Computed values

Calculations on a (110)-oriented surface of zincblende InN (film 10.6 angstroms in thickness) with MS2 yield an ionization potential (IP) of 5.24 eV.

Calculations on the (110) surface of C49 HfSi2 (Cmcm) (7.1 Å film) with r2SCAN meta-GGA yield a density of electronic states g(E) within roughly 0.2 eV on either side of the Fermi level of 0.361 states/eV per atom.

Calculations on the (0001) surface of trigonal Te (P3121) (8.0 Å film) with HSE06+D3(BJ) yield a computed energy band gap of 0.00 eV. Experiment gives bulk Te (P3121) a band gap of 0.33 eV (0 K).

With Stillinger-Weber (force field), we obtain for Cd$_8$SSe$_4$Te$_3$ (R3m) an elastic Debye temperature θ$_D$ of 229.6 K.

Calculations on the (001) surface of rock-salt TiN (Fm-3m) (4.2 Å film) with r2SCAN meta-GGA yield an electron work function of 2.52 eV. As measured, TiN (Fm-3m) has a work function of 3.75 eV.

Calculations on CHf$_4$N (Cmmm) with DFT (PBEsol) yield a computed energy band gap of 0.00 eV.

With PBE+D3(BJ), we obtain for a 2D form of C$_3$F$_2$K$_2$O$_9$Pb$_3$ (P6$_3$/mmc) (N = 2 layers) a mean nearest-neighbor separation of 1.712 Å, a thickness excluding van der Waals radii of 21.14 Å and an average spacing between adjacent layers of 11.71 Å.

With r2SCAN meta-GGA, we obtain for a (110)-oriented surface of Cu$_3$Ni$_2$ (I4/mmm) (film 7.0 angstroms in thickness) (remark: doubtful) a density of electronic states g(E) within roughly 0.2 eV on either side of the Fermi level of 0.872 states/eV per atom.

With PBE+D3(BJ), we obtain for iodine on the tellurium site in Te$_2$Zr (P-3m1) (biaxial ε$_∥$ = -0.75% on (0001), doping level 1/18) a length of lattice vector a of 3.846 Å, a unit-cell edge length c of 6.607 Å, an average bond length at the dopant site (3 nearest neighbors) of 2.943 Å and a per-atom volume change ΔV/V$_0$ of 0.628 %.

With rev-vdW-DF2, we obtain for a (100)-oriented surface of Al$_3$CoRu$_2$ (Cmmm) (film 8.3 angstroms in thickness) a density of electronic states g(E) within roughly 0.2 eV on either side of the Fermi level of 0.912 states/eV per atom.

Calculations on a neutral lanthanum-site vacancy (13-fold site) in La$_8$Te (P-62m) (27-atom host supercell) with DFT (PBE) yield a density of electronic states g(E) within roughly 0.4 eV on either side of the Fermi level of 1.284 states/eV per atom.

Calculations on a film with its surfaces parallel to the (110) planes of BiIn (with a thickness of about 10 Å) with PW91 yield an electron affinity of 4.04 eV.